crystal & case & method & result \\
\hline
the fourth transition state in the aqueous cleavage of the Ti-O bond of TiF3-OSi(OH)3 (a cluster model of a silicate of Ti) by H2O2 (keeping its O-O bond) & 3 further explicit waters, etchant at 1 mol/L, a path on which the metal first binds the new group; at this point: H transfer & ωB97M-V/SMD//B3LYP-D4 & Ti-O Wiberg bond order (bond to the leaving group) 0.29; intrinsic atomic orbital charge on the central Ti 1.61 e; intrinsic atomic orbital charge on the leaving O -0.88 e \\
second intermediate in the aqueous cleavage of the Ti-O bond of Ti(OSiH3)2(OH)-OSiH3 (a cluster model of a silicate of Ti) by HF with H3O⁺ & 3 further explicit waters, etchant at 1 mol/L, its parts already together, a path on which the metal first binds the new group; at this point: with the bond whole and a new group other than water on the metal & ωB97M-V/SMD//B3LYP-D4 & Ti-O Wiberg bond order (bond to the leaving group) 0.34; intrinsic atomic orbital charge on the central Ti 1.53 e; intrinsic atomic orbital charge on the leaving O -0.84 e; Ti-F Wiberg bond order (new bond) 0.79 \\
reaction intermediate for cleavage of the Ti–O bond in Ti(OH)3-OTi(OH)3 (TiO2 cluster model) by HF in aqueous solution & 6 further explicit waters, etchant at 1 mol/L, a path on which the metal first binds the new group; at this point: with the bond whole and a new group other than water on the metal & ωB97M-V/SMD//B3LYP-D4 & Ti-O Wiberg bond order (bond to the leaving group) 0.93; intrinsic atomic orbital charge on the central Ti 1.52 e; intrinsic atomic orbital charge on the leaving O -0.72 e; Ti-F Wiberg bond order (new bond) 0.64 \\